| formula | case | functional | remark | ¹¹⁵In NMR quadrupolar coupling parameter C_Q [MHz] |
|---|---|---|---|---|
| underdense amorphous InGaZnO4 of density 5.24 g/cm³ | In atom (bonded to 5 O at 2.02 to 2.37 Å), quenched sample no. 5, free of defects | LAK on r²SCAN geometries | such values missed their lab check, which had only other elements; a learned potential made the glass | -271 |